{"formula": "adsorbate-free Ru(0001)", "case": "band of the wag of CH2 bonded to C and three Ru (one mode per cell) at the reacting site before the step ZnEt* → Zn* + Et* (earlier: ZnEt2 dissociates at its bond to Et), slab model with a cell area of 1.0 nm²", "xc": "rev-vdW-DF2", "remark": "such values missed their lab check in r2SCAN+rVV10", "harmonic wavenumber [cm-1]": 1355}
{"formula": "reaction of WOClI3 with HI to form WOI4 and HCl in the gas phase", "xc": "PW6B95-D3(BJ)//ωB97X-D3(BJ)", "remark": "the same calculation in ωB97M-V missed its lab check on activation energies", "activation enthalpy at 298 K (from separated reactants, singlet path) [kJ/mol]": 30.1}